Q: What does HSE06 hybrid DFT give for Hf3SnO8 (P2, No. 3) (remark: doubtful: it includes the strain energy of another functional's geometry)?
A: The formation energy is -3.1 eV per atom.

Q: What does PBEsol on HSE06 bands + SOC give for Sr2SnSe3 (P-3m1, No. 164)?
A: The electron mobility at 300 K (mean over directions) is 67.33 cm²/(V s), the electron mobility at 300 K (in the basal plane) is 81.38 cm²/(V s) and the electron mobility at 300 K (along c) is 39.21 cm²/(V s).

Task: estimate the r2SCAN meta-GGA result for MgAgCl3 (P-31m, No. 162) (+1.2% biaxial strain in the (11-20) plane).
Answer: volume 24 Å³ per atom

Task: estimate the DFT (PBEsol) result for LaRuNi (Imma, No. 74) (remark: without LO-TO splitting).
Answer: highest zone-center phonon 245 cm⁻¹